First-principles data

MgMnHfO<sub>4</sub> (P4<sub>1</sub>22, tetragonal), Va<sub>O</sub><sup>0</sup>, O-rich by r²SCAN+U → formation enthalpy 6.7 eV
Rh<sub>3</sub>In<sub>5</sub>GaTe (Fmm2, orthorhombic) by DFT (r2SCAN) → B<sub>0</sub> 103 GPa